We ran HSE06 on Pd2LaCaAs2 [P-3m1, No. 164] (+1.2% uniaxial strain parallel to [11-20]) and found that its mean atomic volume is 21.9 Å³ per atom.